Simulation summary

Calculations on BaMnZnF$_6$ (P312) with PBEsol+DMFT yield a largest lasting moment of a d shell in the paramagnet of 4.921 μB and a largest instantaneous moment of a d shell of 4.929 μB.
Calculations on RhZn$_{13}$ (C2/m) with HSE06 hybrid DFT yield a volume of 14.8 Å³ per atom.
With HSE06 hybrid DFT, we obtain for H$_4$MnNBr$_3$ (P6$_3$) (remark: not the ground state) a net moment of 0.56 μB per atom.
With LAK, we obtain for carbon dioxide (CO$_2$) (P4$_2$/mnm) (at 4 GPa) (remark: doubtful) a hole mass (harmonic mean over directions) of 2.250 m_e.